Ho2Si4CN6 (No. 14), phosphorus incorporated on the carbon sublattice; DD-RSH-CAM (remark: further charges may be stable; 4f levels left out); donor level (0/1+) above Ev: 4.27 eV; donor level (0/1+) below Ec: 0.74 eV; acceptor level (1−/0) above Ev: 4.49 eV; acceptor level (1−/0) below Ec: 0.52 eV
α-quartz SiO2 (P3221), Zr on Si's site next to Zr on Si's site; HSE06; E_bind for Zr_Si^{0} + Zr_Si^{0} + h⁺ -> (Zr_Si–Zr_Si)^{1+} (isolated defects minus complex): 0.48 eV; E_bind for Zr_Si^{0} + Zr_Si^{0} -> (Zr_Si–Zr_Si)^{0} (isolated defects minus complex): -0.24 eV; E_bind for Zr_Si^{1-} + Zr_Si^{0} -> (Zr_Si–Zr_Si)^{1-} (isolated defects minus complex): 0.29 eV
ordered ZnSiAs0.5P1.5 (No. 5), (11-1) surface, top layer SiP, then ZnP, from the bulk band edges; HSE06; ionisation energy: 5.79 eV
Sc2S3 (No. 2), lithium interstitial defect, in the growth that favours it most; r²SCAN with HSE06 band edges; defect formation enthalpy with the Fermi energy at midgap: -0.68 eV